First-principles data

Calculations on the reaction Ru(C5H5)* + H2 → RuH(C5H5)* + H* (with that H on an atom that held the fragment) on methylated amorphous SiO2 (a model of SiOCH), with 2.8 Si-CH3 and 1.4 OH per nm², carrying the product of O-H* + RuCp2 → O-Ru(C5H5)* + CpH (1.45 nm² cell, gas at 10 Pa) with transition-state theory on optB88-vdW//r2SCAN+rVV10 (remark: not checked against measurements; one patch of a glass that a learned potential made; the slab may have a lower form) yield a common logarithm of the forward reaction rate coefficient (per second, from the adsorbed state) at 250 °C of 4.3. Calculations on the reaction RuCpEt(CO)2 → RuC9H10O2* (in which the surface's Si-N bond parts; RuCpEt(CO)2 = dicarbonyl(cyclopentadienyl)(ethyl)ruthenium) at a full inhibitor layer of acetylacetone (enol) (bound by Hacac + NH2* → C5H7O2* + NH3; 3.4 per nm²), less one molecule per cell, on NH2/NH-terminated amorphous Si3N4 (4.3 NH2/nm², 4.3 NH/nm²) (1.16 nm² supercell, gas pressure 10 Pa) with transition-state theory on HSE06-D3(BJ)//r2SCAN+rVV10 (remark: not checked against measurements; its edge-sharing tetrahedra may be unusually reactive; one patch of a glass that a learned potential made; the slab has a lower form; with estimated vibrations) yield a common logarithm of the forward reaction rate coefficient (per second, from the adsorbed state) at 250 °C of -10.0. Calculations on the reaction [C2H5O]* + Hf(NMe2)4 → NMe2* + [C2H5O]Hf(NMe2)3 (Hf(NMe2)4 = tetrakis(dimethylamido)hafnium) at a full inhibitor layer of ethanol (bound by EtOH → C2H5O* + ½ H2; 5.7 per nm²), less one molecule per cell, on clean Ru(0001) (1.57 nm² supercell, gas pressure 10 Pa) with transition-state theory on rev-vdW-DF2//r2SCAN+rVV10 (remark: not checked against measurements; from a constrained structure, not a true saddle; the top may be a constrained point on the way into the layer; with estimated vibrations) yield a common logarithm of the forward reaction rate coefficient (per second, from the adsorbed state) at 250 °C of -1.4. Calculations on the reaction O-H* + Hf(MeCp)2Me2 → O-Hf(MeCp)Me2* + MeCpH (Hf(MeCp)2Me2 = dimethylbis(methylcyclopentadienyl)hafnium) at a full inhibitor layer of bis(dimethylamino)dimethylsilane (bound by SiMe2(NMe2)2 + H* → SiC4H12N* + C2H7N; 1.7 per nm²), less one molecule per cell, on a-HfO2 (6.7 OH/nm²) (1.19 nm² supercell, gas pressure 10 Pa) with transition-state theory on rev-vdW-DF2//r2SCAN+rVV10 (remark: not checked against measurements; an unconfirmed saddle; one patch of a glass that a learned potential made; with estimated vibrations) yield a common logarithm of the forward reaction rate coefficient (per second, from the adsorbed state) at 250 °C of -9.5.